{"compound": "Pd4S", "space_group": "P-421c", "system": "O dopant on a S site, 1 in every 8 substituted", "method": "DFT-r2SCAN", "unit-cell edge length a [Å]": 5.116, "lattice parameter c [Å]": 5.643, "mean dopant-site bond length (CN = 8) [Å]": 2.404, "atomic volume change ΔΩ/Ω0 [%]": -0.843}
{"compound": "CaC2", "space_group": "Cmcm", "system": "(001) surface plane, film thickness 11.9 Å", "method": "SevenNet-l3i5 (machine-learned potential)", "specific surface energy [J/m^2]": 0.47}
{"compound": "Pt2Pd2GeSi", "space_group": "Cm", "system": "Ni substituting for Si (next to 4 Pd and 4 Pt), 1 in 6", "method": "DFT-PBEsol", "substitution energy [eV]": 2.50}
{"compound": "SnGe", "space_group": "P63mc", "system": "(10-10) surface plane, 3.7-Å-thick slab passivated with hydrogen", "method": "DFT-PBEsol", "IP [eV]": 4.83}
{"compound": "GeSnSi4N8", "space_group": "Pm", "method": "DFT-r2SCAN", "remark": "doubtful: it includes the strain energy of another functional's geometry", "E_mix (ref. GeSi5N8 and GeSn5N8, both Pm) [meV atom⁻¹]": 68.81}
{"compound": "Ca3MnO4", "space_group": "C2/m", "method": "DFT-PBEsol", "mean atomic volume [Å^3/atom]": 12.8}
{"compound": "CdSnO3", "space_group": "C2/m", "method": "SevenNet-l3i5 (machine-learned potential)", "enthalpy of formation [eV/atom]": -1.35}
{"compound": "CrTiZrN3", "space_group": "Imm2", "system": "(010) surface plane, film thickness 4.4 Å", "method": "DFT-r2SCAN", "DOS near EF (about ±0.2 eV) [states/eV per atom]": 0.312, "spin polarization near the Fermi level [%]": -40.69, "largest atomic spin magnetic moment [Bohr magnetons]": 3.130}
{"compound": "PbSnS2", "space_group": "R-3m", "system": "neutral Sn-on-Pb antisite, 28-atom cell, from the pure elements", "method": "PET-MAD-S 1.6 (machine-learned potential)", "formation enthalpy [eV]": 0.55}
{"compound": "TaWSe4", "space_group": "Cm", "system": "sheet, 1 layer", "method": "PBE+D3(BJ)", "avg. NN distance rNN [Å]": 2.557, "geometric thickness (center to center of the outermost atoms) [Å]": 3.409, "unit-cell edge length a [Å]": 3.369, "unit cell dimension b [Å]": 5.841}
{"compound": "L12 TiZn3", "system": "(111) surface plane, film thickness 4.5 Å", "method": "revPBE", "remark": "doubtful", "DOS near EF (about ±0.2 eV) [states/eV per atom]": 0.772}
{"compound": "TlBiSSe", "space_group": "C2/m", "system": "(100) surface, 7.5 Å film", "method": "rev-vdW-DF2", "IP [eV]": 4.51}
{"compound": "WMoN", "space_group": "P2/m", "system": "(110) surface plane, film thickness 4.9 Å", "method": "DFT-PBE", "specific surface energy [J/m^2]": 1.68}
{"compound": "CuPt-ordered In2PAs", "space_group": "R3m", "system": "(11-20) surface plane, film thickness 6.3 Å", "method": "DFT-HSE06", "IP [eV]": 5.41}
{"compound": "SnCd2F6", "space_group": "I4/mmm", "system": "(100) surface plane, film thickness 7.9 Å", "method": "HSE06@PBE", "calculated bandgap energy [eV]": 2.54}
{"compound": "Ge2InSbSe5", "space_group": "P3m1", "system": "neutral Ge interstitial, 36-atom cell", "method": "r2SCAN0", "remark": "doubtful", "total spin moment per cell [Bohr magnetons]": 0.499, "largest atomic spin magnetic moment [Bohr magnetons]": 0.076}
{"compound": "Si5Ge3", "space_group": "P-43m", "method": "revPBE", "shear modulus (VRH average) [GPa]": 56.52, "Hill-averaged Young's modulus [GPa]": 135.5, "ΔE_mix vs. Fd-3m Ge and Fd-3m Si [meV atom⁻¹]": 27.33, "ν_VRH": 0.199, "estimated Vickers hardness (empirical correlation) [GPa]": 8.535, "longitudinal sound velocity vl (polycrystalline) [km s⁻¹]": 6.671}
{"compound": "Zr2Br3Cl5", "space_group": "P1", "method": "TPSS", "remark": "doubtful", "me* [m_e]": 3.16}
{"compound": "SnSi2", "space_group": "Imma", "system": "(110) surface plane, 9.7-Å-thick slab passivated with hydrogen", "method": "rev-vdW-DF2", "E_vac − E_CBM [eV]": 3.53}
{"compound": "AlBNAs", "space_group": "R3m", "system": "(11-20) surface, 9.8 Å film", "method": "HSE06@PBE", "calculated Eg (direct) [eV]": 1.643}
{"compound": "MoReS4", "space_group": "Cm", "method": "rVV10", "remark": "doubtful: it includes the strain energy of another functional's geometry", "enthalpy of formation [eV/atom]": -0.66}
{"compound": "wurtzite CuCl", "space_group": "P63mc", "system": "(11-20) surface, 3.7 Å film", "measured": "bulk CuCl (F-43m): band gap = 3.3 eV (at the zone centre)", "method": "DFT-HSE06", "calculated bandgap energy [eV]": 3.32}
{"compound": "MgCd4HgSe3S3", "space_group": "Cm", "method": "PBE0@PBE", "calculated bandgap energy [eV]": 2.29}
{"compound": "Sn2Ge2SeTe3", "space_group": "Pm", "system": "sheet, 2-layer stack", "method": "DFT (LDA)", "remark": "doubtful", "IP [eV]": 4.00}